We ran PBEsol on rocksalt SnSb (No. 225) (remark: without LO-TO splitting) and found that its highest optical phonon frequency at Γ is 87 1/cm.